Calculated properties

crystal; space group; theory; remark; polycrystalline longitudinal sound velocity [km/s]; transverse wave speed cT in a polycrystalline solid [km/s]; θD from the mean sound velocity [K]
rock-salt BaTe; Fm-3m; DFT (PBEsol); -; 3.271; 1.847; 176.0
AlGa2B2P5; Imm2; DFT (PBEsol); -; 7.635; 4.564; 592.8
double perovskite Ba2MgWO6; -; PET-OMAD-S (machine-learned potential); -; 5.676; 3.293; 460.2
tetragonal Y2Zr2Zn3Cd; I4mm; DFT (PBEsol); -; 4.399; 2.233; 272.2
trigonal Zn3ZrTi2N6; P31m; DFT (PBEsol); -; 6.861; 3.195; 481.9
orthorhombic Ca2ScO3; Immm; DFT (PBEsol); -; 8.277; 4.967; 707.1
Pt2SO; Fmmm; r2SCAN meta-GGA; -; 4.257; 1.762; 237.4
cubic MnIr7; Fm-3m; HSE06 hybrid DFT; "not the ground state; doubtful"; 5.448; 3.154; 431.6
cubic Li3AsSe4; P-43m; SevenNet-0 (machine-learned potential); -; 3.154; 1.596; 183.1
orthorhombic Y3ScAs3S; Amm2; DFT (PBEsol); -; 5.568; 3.310; 389.1
L12 NbZn3; Pm-3m; PET-OMAD-S (machine-learned potential); -; 5.268; 2.935; 398.3
ScNiSn; F-43m; PET-OMAD-S (machine-learned potential); -; 4.721; 2.337; 293.9
orthorhombic BaMgAg2Au; Imm2; DFT (PBEsol); -; 3.088; 1.431; 166.6
Y6Zn2AlIn3; I4mm; DFT (PBEsol); -; 4.397; 2.480; 285.5
Mg3CoMn6O16; P3m1; r2SCAN meta-GGA; not the ground state; 7.661; 4.092; 629.0
orthorhombic Zr2Ni2Si; Immm; DFT (PBEsol); -; 5.830; 2.777; 375.9
Li2Ba2ZrSeS4; C2/m; DFT (PBEsol); -; 4.311; 2.464; 284.6
cubic Y3ScS4; Pm-3m; DFT (PBEsol); -; 6.048; 3.251; 400.7
cubic ScCu4Cd; F-43m; PET-OMAD-S (machine-learned potential); -; 4.948; 2.740; 377.2
orthorhombic In3GaSbAs3; Amm2; HSE06 hybrid DFT; -; 4.207; 2.368; 256.5
orthorhombic ZrTiNi6; Cmmm; DFT (PBEsol); -; 6.030; 3.108; 452.3
cubic Sc6Sn2O; Fm-3m; SevenNet-0 (machine-learned potential); -; 4.459; 1.622; 201.6
cubic LiTlC; F-43m; DFT (PBEsol); -; 4.229; 2.538; 346.9
tetragonal MoRh2Al; I4/mmm; DFT (PBEsol); -; 5.939; 2.743; 381.6